| Formula | Symmetry | Theory | Remark | Formation energy [eV per atom] | experimental value |
|---|---|---|---|---|---|
| La₂CoIn₈ | P4/mmm | r2SCAN meta-GGA | - | -0.43 | - |
| PbAl₂S₄ | I422 | PET-MAD-S 1.6 (machine-learned potential) | - | -1.14 | - |
| ZrVCu₂Si₄ | P4mm | DFT (PBEsol) | - | -0.49 | - |
| NiAg₂Mn₂O₆ | R3 | HSE06 hybrid DFT | - | -1.20 | - |
| WOs3P6Sb2 | Cm | HSE06 hybrid DFT | doubtful: it includes the strain energy of another functional's geometry | -0.04 | - |
| Re₃ZrS₄Te₄ | R3m | MS0 | doubtful: it includes the strain energy of another functional's geometry | -0.49 | - |
| CaSnF₆ | Fm3̄m | HSE06 hybrid DFT | doubtful: it includes the strain energy of another functional's geometry | -3.21 | - |
| CuTa2O6 | Cmmm | r2SCAN meta-GGA | - | -2.53 | - |
| Ca₃Ag₃As₂Sb | P6̄2m | r2SCAN meta-GGA | - | -0.88 | - |
| LaY₄ScO₉ | Cm | BEEF-vdW | doubtful: it includes the strain energy of another functional's geometry | -3.54 | - |
| PbO₂ | I4₁/amd | RPA@r²SCAN | - | -0.86 | PbO2 (β, P42/mnm): formation enthalpy -66.12 kcal/mol (298 K) |
| Y5AsSe4 | Immm | vdW-DF3-opt1 | doubtful: it includes the strain energy of another functional's geometry | -1.85 | - |